First-principles data

Formula	System	Functional	Remark	Result
orthorhombic Hf0.5Zr0.5O2 sandwiched between two TiN(111) electrodes with 5.6 extra O/nm²	F on N's site (1.0 Å into the electrode from the electrode's outer plane that the polarization points towards; nearest its centre are F at 0.0 Å, Ti at 2.2 Å and Ti at 2.2 Å) in a stack	PBEsol on r²SCAN geometries	atoms' shifts narrowly missed their lab check; one small model of the interface; the oxide has a head-to-head domain wall	initial-state N 1s shift from the defect for the 3rd highest-valued of 3 atom sorts at 3.0 Å from the defect's centre, averaged over 2 atoms 0.03 eV; initial-state N 1s CLS due to the defect, average of 2 atoms at r = 3.0 Å from the defect center, the 2nd highest of 3 sets at that distance 0.10 eV; defect-induced ΔEB(N 1s) (initial state, one atom 3.0 Å from the defect center, highest of 3 distinct values there) 0.16 eV; initial-state ΔBE(N 1s) due to the defect (single atom, lower ΔBE of 2 site types 3.1 Å from defect center) 0.09 eV; defect-induced initial-state N 1s binding-energy shift averaged over 2 atoms 3.1 Å from the defect center (higher-valued of 2 site types at that distance) 0.16 eV
Si3N4 with an overlayer of SiO2	Si dangling bond (backed by three N) with B in place of the Si (charge 0; 6.6 Å into the amorphous Si3N4 from the interface; nearest its centre are B at 0.0 Å, N at 1.5 Å and N at 1.5 Å) in a stack	PBEsol on HSE06 geometries	atoms' shifts narrowly missed their lab check; one small model of the interface	N 1s ΔBE due to the defect (initial state, single atom, r = 3.5 Å from the defect centre) 0.04 eV